Calculated properties

formula & theory & remark & result \\
\hline
junction between Al$_{0.1875}$Ga$_{0.8125}$N and In$_{0.3125}$Al$_{0.6875}$N, (0001) orientation, at the in-plane lattice constant of GaN & HSE06 + SOC & the electron barrier from the first layer into the second missed its lab check & calculated E$_g$(In$_{0.3125}$Al$_{0.6875}$N) 3.204 eV \\
junction between In$_{0.6875}$Al$_{0.3125}$P and InP$_{0.6875}$Sb$_{0.3125}$, (001) orientation, at the in-plane lattice constant of InAs$_{0.125}$P$_{0.875}$ & HSE06 + SOC & the electron barrier from the first layer into the second and hole barrier from the first layer into the second missed their lab checks & calculated E$_g$(InP$_{0.6875}$Sb$_{0.3125}$) 0.657 eV \\
junction between GaN and In$_{0.125}$Al$_{0.375}$Ga$_{0.5}$N, (0001) orientation, at the in-plane lattice constant of GaN & HSE06 + SOC & the electron barrier from the first layer into the second missed its lab check & calculated E$_g$(In$_{0.125}$Al$_{0.375}$Ga$_{0.5}$N) 3.436 eV \\
junction between Si$_{0.0625}$Ge$_{0.9375}$ and In$_{0.375}$Ga$_{0.625}$P, (110) orientation, at the in-plane lattice constant of AlAs$_{0.5}$P$_{0.5}$ & HSE06 + SOC & - & calculated E$_g$(In$_{0.375}$Ga$_{0.625}$P) 2.103 eV \\